DFT results

1. LaBeThN<sub>3</sub> (P2<sub>1</sub>/m): DFT (r2SCAN) V/N 15.2 Å3/atom
2. ordered TiGa<sub>0.25</sub>Al<sub>0.75</sub> (Pmmm): DFT (r2SCAN) ΔH<sub>f</sub> -0.47 eV/atom
3. Zr<sub>5</sub>Mn<sub>4</sub>Au (P4/mmm): DFT (r2SCAN) DOS at the Fermi level (SOC included) 0.73 per eV per atom
4. Zr<sub>5</sub>TiIn<sub>3</sub> (P6<sub>3</sub>/mcm): DFT (r2SCAN) per-atom electron population of the occupied Zr(4d) states 3.1, band center ε_4d − E<sub>F</sub> of occupied Zr states -1.39 eV, per-atom electron population of the occupied Ti(3d) states 2.7, band center ε_3d − E<sub>F</sub> of occupied Ti states -1.26 eV, per-atom electron population of the occupied In(5s) states 1.1, band center ε_5s − E<sub>F</sub> of occupied In states -6.03 eV